First-principles data

We ran r²SCAN on the TiCu3O4(010) surface (space group Cm) (t_film = 5.9 Å) (remark: doubtful: the gap is so narrow that the bands may be crossed or inverted) and found that its computed band-gap energy is 0.0 eV. Measurements on bulk TiCu3O4 (phase not stated) find an optical gap of 2.15 eV (powder, Tauc plot with exponent 1/2, UV-Vis DRS Tauc plot).
We ran TM on Ga15NiSb16 (space group I-43m) (remark: doubtful: the moment doesn't fit the electron count, so bands are partly filled on this k-mesh) and found that its maximum site-projected spin moment is 0.774 μB.
When the Mo2Zn(10-10) surface (space group P-3m1) (t_film = 11.5 Å) is calculated with PBEsol, the near-Fermi-level density of states (DOS, window half-width ≈ 0.2 eV) is 0.750 states/eV per atom.
We ran r²SCAN on the BaAgSbSe3(010) surface (space group P21/m) (t_film = 4.2 Å) and found that its surface energy is 0.4 J/m².
When the neutral nitrogen vacancy (VN) in Sc2TiZnN (space group P4/mmm) (30-atom host supercell, chemical potentials taken from the elemental phases) is calculated with PBEsol, the E_form is 5.0 eV.
When Sc5Ru4Ga (space group P4/mmm) is calculated with r²SCAN, the lattice constant a is 3.235 Å and the lattice constant c is 16.06 Å.
We ran r2SCAN+SOC on ordered Ga0.4Al0.6P0.6Sb0.4 (space group Imm2) and found that its direction-averaged hole mass mh (harmonic mean) is 0.229 mₑ.
When La3Ag3In (space group P-1) is calculated with r²SCAN, the E_f is -0.3 eV/atom.